Calculated properties

When a neutral Cd monovacancy (V_Cd) in trigonal CdBeSSe [P3m1, no. 156] (cell size N_atoms = 36) is calculated with PBEsol, the calculated widest gap in the density of states around E_F is 1.104 eV and the calculated energy gap between occupied and unoccupied states is 0.000 eV. When As on the Si site (As_Si) in rhombohedral NiSrSi2 [R-3m, no. 166] (1 out of 16) is calculated with vdW-DF2, the average DOS within approximately ±0.4 eV of the Fermi level is 0.341 states/eV per atom. We ran PBEsol on monoclinic Zr4HfInN4 [Cm, no. 8] and found that its atomic volume is 14.3 Å3/atom. When the (010) orthorhombic Ag2Au3Ba3 surface [Cmcm, no. 63] (film thickness 11.6 Å) is calculated with HSE06, the work function φ is 2.14 eV.